Simulation summary

compound & system & theory & remark & result \\
\hline
RuCl4 adsorbed on Al-terminated RuAl(100) & - & rev-vdW-DF2 & this method missed its lab check & E$_{ads}$ (negative if bound) -6.84 eV; formation energy relative to Ru(s), HCl(g) and H$_{2}$(g) -4.92 eV \\
B$_{2}$H$_{6}$ precursor or reactant on a fluorinated monoclinic HfO$_{2}$($\bar{1}$11) surface with 18.3 fluorine atoms per nm² & molecular adsorbate, areal density 0.76 nm⁻² & RPBE-D3//r2SCAN+rVV10 & not checked against measurements; the surface is metastable, as it has a lower form & adsorption energy E$_{ads}$ (negative = exothermic) -0.20 eV \\
SiH$_{4}$ adsorbed on TiN(111) terminated by a complete F layer on the sites of the next N layer & molecular adsorbate, areal density 1.08 nm⁻² & rev-vdW-DF2 & not checked against measurements; an idealized termination & adsorption energy E$_{ads}$ (negative = exothermic) -0.17 eV \\
Al(N(CH3)2)Cl2 adsorbed on Al/Rh-terminated RhAl(110) & - & r2SCAN+rVV10//rev-vdW-DF2 & the same calculation in rev-vdW-DF2 missed its lab check & E$_{ads}$ (negative if bound) -2.60 eV; formation energy E$_{f}$ with respect to solid aluminum and gaseous CH$_{4}$, NH$_{3}$, HCl and H$_{2}$ -2.98 eV \\
TaCl$_{5}$/monolayer MoS$_{2}$, freestanding & molecular adsorbate, areal density 0.72 nm⁻² & RPBE-D3//r2SCAN+rVV10 & not checked against measurements & adsorption energy E$_{ads}$ (negative = exothermic) -0.51 eV \\
Ru(cymene)(chd) adsorbed on Ru(10-15) & chd: 1,3-cyclohexadiene, cymene: p-cymene & rev-vdW-DF2 & this method missed its lab check & E$_{ads}$ (negative if bound) -5.67 eV; formation energy relative to Ru(s), CH$_{4}$(g) and H$_{2}$(g) 10.21 eV \\
NH3 adsorbed on bare Ni(111) & coverage 1.20 per nm², intact & RPBE & the same calculation in r2SCAN+rVV10 missed its lab check & adsorption energy E$_{ads}$ (negative = exothermic) -0.51 eV \\
Mo(NtBu)2(NMe2)2 adsorbed on amorphous Al2O3 with 7.2 OH per nm² & molecular adsorbate, areal density 0.45 nm⁻² & HSE06-D3//r2SCAN+rVV10 & not checked against measurements; one small patch, and a learned potential made the glass; the surface is metastable, as it has a lower form; at best metastable, as a reacted form is lower in r2SCAN+rVV10; a bond of the surface opens & adsorption energy E$_{ads}$ (negative = exothermic) -1.78 eV \\
N-(trimethylsilyl)dimethylamine on clean Ta(110) & molecular adsorbate, areal density 0.81 nm⁻² & rev-vdW-DF2 & the same calculation in r2SCAN+rVV10 missed its lab check & adsorption energy E$_{ads}$ (negative = exothermic) -0.95 eV \\
CH$_{3}$(ads) on TiSi(210) (Si-term., b < c < a) & - & r2SCAN+rVV10//rev-vdW-DF2 & the same calculation in rev-vdW-DF2 missed its lab check & E$_{ads}$ (negative if bound) -1.92 eV; energy of formation from CH$_{4}$(g) and H$_{2}$(g) 0.42 eV \\
dicobalt hexacarbonyl tert-butylacetylene adsorbed on amorphous InGaZnO4 with 6.9 OH per nm² & molecular adsorbate, areal density 0.43 nm⁻² & RPBE-D3//r2SCAN+rVV10 & not checked against measurements; one small patch, and a learned potential made the glass; the surface is metastable, as it has a lower form & adsorption energy E$_{ads}$ (negative = exothermic) -0.90 eV \\
CH3CCH adsorbed on Cu(111) & - & r2SCAN+rVV10//rev-vdW-DF2 & the same calculation in rev-vdW-DF2 missed its lab check & E$_{ads}$ (negative if bound) -1.79 eV; energy of formation from CH$_{4}$(g) and H$_{2}$(g) 3.52 eV \\